DFT-PBEsol predicts that cadmium mercury zinc selenide (CdHgZnSe3) (space group Pmm2, #25) has a K0 of 55 GPa. SevenNet-0 (machine-learned potential) predicts that cadmium lead sulfide (CdPbS2) (space group P4/mmm, #123) (remark: without LO-TO splitting) has an ω_max(Γ) of 168 cm^-1. optB88-vdW gives ordered Cd0.2Hg0.8S0.8Se0.2 (space group R3m, #160) a V/N of 27 A^3/atom. DFT-PBEsol predicts that scandium aluminum germanide (Sc2Al3Ge) (space group R-3m, #166) has a frequency of the lowest Γ-point optical mode (negative values denote imaginary frequencies) of 105.1 cm^-1, an ab-plane electron-phonon resistivity at 300 K of 17.21 μΩ cm, a c-axis resistivity due to electron-phonon scattering at 300 K of 19.66 μΩ cm, a total EPC strength λ of 0.151 and an electron mean free path λ (300 K) of 13.18 nm. PET-OMAD-S+D3(BJ) (machine-learned potential) gives BF2 (space group P21/c, #14) (remark: without LO-TO splitting) an ω_max(Γ) of 1395 cm^-1. DFT-r2SCAN predicts that magnesium zinc oxide (Mg6ZnO7) (space group Immm, #71) has a CBM effective mass of 0.39 m_0. DFT-PBEsol predicts that lithium gallium silicide (LiGaSi) (space group P63/mmc, #194) has an elastic stiffness c44 of 16.54 GPa, a Voigt-Reuss-Hill Poisson ratio ν_VRH of 0.209, a longitudinal sound velocity vl (polycrystalline) of 5.323 km s⁻¹, a polycrystalline shear wave velocity of 3.229 km s⁻¹ and a θD from the mean sound velocity of 406.0 K. DFT-HSE06 predicts that gold arsenide (AuAs) (space group Imma, #74) (remark: doubtful: it includes the strain energy of another functional's geometry) has a heat of formation of 0.1 eV per atom. DFT-HSE06 predicts that the Ca-Zn-La compound CaZn2La (space group Fm-3m, #225) has a density of states within about 0.2 eV of the Fermi energy of 0.641 states/eV per atom. DFT-r2SCAN gives ordered Ga0.75Al0.25As0.25Sb0.75 (space group Pmm2, #25) (+2.4% biaxial strain in the (100) plane, other dimensions held) (remark: without LO-TO splitting) an ω_max(Γ) of 317 cm^-1. DFT-r2SCAN predicts that the Ag-Al compound Ag2Al (space group Fm-3m, #225) has a K0 of 82 GPa. DFT-PBEsol gives lithium tantalum selenide (LiTaSe2) (space group P-6m2, #187) (remark: without LO-TO splitting) an ω_max(Γ) of 266 cm^-1. AM05 predicts that the La-Zr-Zn compound LaZrZn6 (space group P-6m2, #187) has a density of states within about 0.2 eV of the Fermi energy of 0.512 states/eV per atom. vdW-DF3-opt2 gives V2O3 (space group Immm) a calculated Eg of 0.0 eV. Experimentally, V2O3 (phase not stated) has a band gap of 0.6 eV (approximate, insulating phase below about 150 K). DFT (LDA) predicts that ordered Cd0.5Hg0.5S (space group P3m1, #156) (-1.2% biaxial strain in the (0001) plane) (remark: doubtful: the gap is so narrow that the bands may be crossed or inverted) has a calculated minimum vertical band gap of 0.140 eV. DFT-PBEsol gives potassium lithium antimonide (K2LiSb) (space group F-43m, #216) a harmonic mean of the directional hole effective masses of 0.371 m_0.